Crystal	Symmetry	System	Functional	Lattice thermal conductivity within one 100 nm grain (a) [W/(m K)]	Lattice thermal conductivity within one 100 nm grain (b) [W/(m K)]	Lattice thermal conductivity within one 100 nm grain (c) [W/(m K)]
Hf1 Nd2 S5	Pnma, No. 62	evaluated at temperature T = 300 K	r²SCAN	1.5	2.5	2.1
Hg1 Mg4 S5	R3m, No. 160	evaluated at temperature T = 300 K	r²SCAN	7.4	7.4	0.69
Bi1 Ca2 Na3 O6	Fddd, No. 70	evaluated at temperature T = 600 K	r²SCAN	1.7	1.6	1.5
F6 Ga1 In1 V1	P312, No. 149	evaluated at temperature T = 300 K	r²SCAN+U	1.3	1.3	0.46
Ba3 Cu2 Rb2 S10 Sb2	C2/m, No. 12	evaluated at temperature T = 300 K	r²SCAN+rVV10	0.52	0.59	0.51
Cu1 O5 Ti2	C2/c, No. 15	evaluated at temperature T = 300 K	r²SCAN	3.9	3.9	5.5
ZnNiO2	R-3m	at 300 K	r²SCAN+U	8.2	8.2	7.4
Cu1 S3 Sr1 Y1	Pnma, No. 62	evaluated at temperature T = 600 K	r²SCAN	0.86	1.7	0.69
rubidium disulfide	Immm, No. 71	evaluated at temperature T = 300 K	r²SCAN+rVV10	2.6	1.1	1.3
Ba2 F4 O3 W1	Cc, No. 9	evaluated at temperature T = 300 K	r²SCAN	1.1	0.89	1.7
Ba3 Hf2 O9 Zr1	P-3m1, No. 164	evaluated at temperature T = 300 K	r²SCAN	4.7	4.7	4.5
Mg2 P4 Si1 Sn1	I-4, No. 82	evaluated at temperature T = 300 K	r²SCAN	7.2	7.2	6.1